Calculated properties

DFT (PBEsol) predicts that SrFe2P4O14 in P-1 (remark: not the ground state; doubtful) has an electron band mass of 6.64 m_0.